Simulation summary

am-InGaZnO$_{4}$, nearest metal to an H on metal at an O vacancy holding two H (charge 0)
functional: LAK on r2SCAN geometries
remark: such values missed their lab check; a learned potential made the glass; some sites aren't minima in HSE06; some sites include a lasting rearrangement of the glass
average magnitude of C_Q(⁶⁷Zn) over 14 such Zn sites: 18.4 MHz
smallest absolute ⁶⁷Zn quadrupole coupling constant C_Q among 14 sites occupied by Zn: 11.3 MHz
maximum magnitude of the ⁶⁷Zn quadrupolar coupling constant C_Q over 14 sites where that atom is Zn: 34.7 MHz
1σ dispersion in the magnitude of C_Q (e²qQ/h) for ⁶⁷Zn over 14 zinc sites: 7.0 MHz
size of the quadrupole coupling C_Q of ⁶⁷Zn (mean over the 8 sites where it's bonded to 3 O and 1 H): 19.3 MHz
size of the quadrupole coupling C_Q of ⁶⁷Zn (mean over the 3 sites where it's bonded to 4 O and 1 H): 14.3 MHz